gas-phase reaction WF6 + HOSiH2OSiH2OH → W(OSiH2OSiH2OH)F5 + HF, second reactant: a molecular model of a pair of neighbouring silanols; surface modeled: silica
functional: ωB97X-D3(BJ)
activation entropy at 298 K and 1 bar (from separated reactants, singlet path): -180.9 J/(mol K)
zero-point contribution to the activation enthalpy (from separated reactants, singlet path): -1.1 kJ/mol